DFT results

Compound & Case & Functional & Remark & Result \\
\hline
gaseous Mo(CO)2(NH3) & name: amminedicarbonylmolybdenum & ωB97X-D3(BJ) & a ground state's spin is unsure & zero-point energy 1.503 eV \\
amorphous form of InGaZnO₄ & O atom (bonded to 2 In and 2 Ga; to 3 In and 2 Ga without the defect; 3.65 Å from the defect) at interstitial H (charge -1; as a hydroxyl; nearest metals Ga at 2.3 Å, In at 2.4 Å, Ga at 2.4 Å, Ga at 2.6 Å and In at 3.0 Å) & r²SCAN & not checked against measurements; a learned potential made the glass; metals trap two of the electrons, and in HSE06 such forms are almost never as stable as charge +1; includes a lasting rearrangement of the glass; without the cell's charged background, about 0.2 eV higher per unit of positive charge; with the core hole its sign may differ & initial-state O 1s core-level binding energy shift relative to the O average in the defect-free film 0.22 eV; O 1s binding energy shift in the initial-state approximation, relative to the same atom without the defect -0.23 eV \\
HfO₂ in the polar orthorhombic Pca2_1 phase & (101) thin film, -1% biaxial misfit strain, collective polarization reversal with O²⁻ moving across the cation layers, via space group Pbcm & LDA & not checked against measurements & ferroelectric switching barrier 158.4 meV per formula unit; c-axis spontaneous polarization, half the polarization change on switching 66.6 μC cm⁻² \\
the reaction AlH(CH3)2* → AlH(CH3)* + CH3* on Al-terminated θ-CuAl2(001) precovered with 6.8 CH3 per nm² & 1.46 nm² cell & harmonic transition-state theory on RPBE//rev-vdW-DF2 & the surface itself rearranges; the layer rearranges into a higher form than its reference, and a lower one may exist; the saddle has no imaginary mode on a rigid slab & 300 °C reverse rate constant per site at unit coverages, log10(k/s⁻¹) 9.6 \\